CaCd2S3 [C2/m] by r²SCAN (remark: without LO-TO splitting) → top optical phonon 282 cm⁻¹